- hexagonal CaHCl(11-20) slab in #194, film 7.7 angstroms in thickness: LDA (remark: doubtful: it includes the strain energy of another functional's geometry) γ_surf 0.67 J/m^2
- trigonal Ba2CaF6 in #164: GGA-PBEsol bulk modulus K 66 GPa